Calculated properties

Formula  Symmetry  Case  Theory  Result  expt.
BeGeF4  P2_1, #4  -  HSE06+D3  heat of formation -2.73 eV atom⁻¹  -
LuSnSbO6  P312, #149  -  DFT-r2SCAN  atomic volume 12.7 A^3/atom  -
CdAlPS  Pmn2_1, #31  -  r2SCANh  calculated minimum direct band gap 3.00 eV; density 3.75 g/cm^3  -
Rb3Mn2Br7  I4/mmm, #139  -  DFT-r2SCAN  maximum magnetic moment on an individual atom 4.44 Bohr magnetons; magnetisation μ_0M 0.00 T; energy change from FM to the most stable non-FM ordering -50 meV per magnetic atom  -
Ba3CuCoVO8  Cm, #8  -  DFT-r2SCAN  total magnetic moment per atom 0.00 μB per atom  -
Cr2VO5  Cmcm  -  r2SCAN+U  calculated electronic band gap 0.86 eV  -
PaBeGa  P63/mmc  -  DFT-r2SCAN  density 9.51 g/cm^3; signed distance to the hull of all other phases (positive above) 23 meV/atom; cohesive energy E_c 4.57 eV atom⁻¹; density of states at the Fermi energy 0.51 per eV per atom  -
LaMn2BiO  Cmcm, #63  -  r2SCAN+rVV10  maximum magnetic moment on an individual atom 3.95 Bohr magnetons; magnetisation μ_0M 0.00 T; magnitude of the spin polarisation of the Fermi-level density of states 0.0 %; energy change from FM to the most stable non-FM ordering -165 meV per magnetic atom  -
BaSiO2Cl2  P6_3/mmc, #194  -  r2SCAN+rVV10  K_0 37 GPa  -
K2PdH4  I4/mmm  -  DFT-r2SCAN  density 2.42 g/cm^3; signed distance to the hull of all other phases (positive above) -34 meV/atom; cohesive energy E_c 2.52 eV atom⁻¹  -
rock-salt YSb  Fm-3m, #225  -  DFT-r2SCAN  density 5.85 g/cm^3; signed distance to the hull of all other phases (positive above) -307 meV/atom; cohesive energy E_c 4.73 eV atom⁻¹; density of states at the Fermi energy 0.108 per eV per atom  density 5.97 g/cm³ (cubic), cohesive energy 911 kJ/mol (heats of formation)
VPO4·H2O  C2/c, #15  -  r2SCAN+U+rVV10  maximum magnetic moment on an individual atom 1.52 Bohr magnetons; magnetisation μ_0M 0.27 T; energy change from FM to the most stable non-FM ordering 1 meV per magnetic atom  -
Sm3SnC  Pm-3m  -  PBEsol with Hubbard-I f levels  calculated E_g in the Hubbard-I limit (zero or 4f-level-limited) 0.0 eV  -
Li2MnOSe  Pmma, #51  -  DFT-r2SCAN  transport spin polarization for the optimal current direction 0.0 %; maximal altermagnetic spin-splitting energy 0.00 eV; average altermagnetic spin splitting 0.000 eV; energy by which the lowest altermagnetic ordering is favored over its best non-AM competitor -1.7 meV per magnetic atom  -
GeIrS  P2_1/c, #14  -  DFT-PBE  calculated electronic band gap 0.35 eV  -
Cs2AgBiBr6  Fm-3m, #225  -  HSEsol  heat of formation -1.24 eV atom⁻¹  -
La8Ni4Br7  C2/m, #12  -  DFT-r2SCAN  heat of formation -1.33 eV atom⁻¹  -
Rb2LiScSb2  P-4m2, #115  -  r2SCAN with spin-orbit coupling  valence-band-edge spin splitting calculated with r²SCAN 155 meV; CBM spin splitting (r2SCAN) 1 meV; valley splitting at the valence band maximum (r2SCAN) 155 meV  -
Eu2BeSi3  Fmmm, #69  -  DFT-r2SCAN  G 61.7 GPa; Young's modulus 144 GPa  -
AgHg4O4I  Cc, #9  -  r2SCAN+rVV10  total magnetic moment per atom 0.00 μB per atom  -
MnCo2P2  I4/mmm, #139  -  DFT-r2SCAN  total magnetic moment per atom 1.04 μB per atom  -
Ba2CuIrO6  I4/m, #87  -  DFT-r2SCAN  density 7.81 g/cm^3; signed distance to the hull of all other phases (positive above) 12 meV/atom; cohesive energy E_c 5.01 eV atom⁻¹  -
Ti3C2O2  R-3m  -  DFT-HSE06  calculated electronic band gap 0.00 eV  -
K2FeH5  C2/m, #12  -  DFT-r2SCAN  calculated electronic band gap 1.29 eV  -
BiO2  C2/c, #15  -  r2SCAN+D4  phonon frequency with the largest IR intensity 329 cm-1; band strength A of the most intense infrared absorption 669 km/mol per formula unit; ΣI_IR/V (all modes) 69.63 km/mol per Å³; highest Γ-point phonon frequency without LO–TO splitting 661 cm-1  -
TlCuHg2O4  I4/m, #87  -  rev-vdW-DF2  heat of formation -0.42 eV atom⁻¹  -
EuIn4  C2/m, #12  -  DFT-PBE  total magnetic moment per atom 1.41 μB per atom  -
NdPaRu3Si3  P4/nmm, #129  spin-restricted  DFT-r2SCAN  G 68 GPa; Young's modulus 174 GPa  -
Ba2PtO2  R-3m, #166  -  DFT-HSE06  total magnetic moment per atom 0.00 μB per atom  -
BaSrSnS4  Ama2, #40  -  r2SCAN+rVV10  density 3.89 g/cm^3; signed distance to the hull of all other phases (positive above) 27 meV/atom; cohesive energy E_c 4.51 eV atom⁻¹  -
TaVMn  Imma, #74  -  DFT-PBE  density 11.21 g/cm^3; signed distance to the hull of all other phases (positive above) 12 meV/atom; cohesive energy E_c 6.04 eV atom⁻¹; density of states at the Fermi energy 0.72 per eV per atom  -
VSiN2  R-3m, #166  -  DFT-r2SCAN  K_0 268 GPa  -